Calculated properties

We ran r2SCAN meta-GGA on Pt3Sb2 (P-3m1) and found that its imaginary part of the interband dielectric function at 0.5 eV is 68, its imaginary part of the interband dielectric function at 0.75 eV is 46, its imaginary part of the interband dielectric function at 1 eV is 37, its imaginary part of the interband dielectric function at 1.25 eV is 34, its imaginary part of the interband dielectric function at 1.5 eV is 25 and its imaginary part of the interband dielectric function at 2 eV is 16.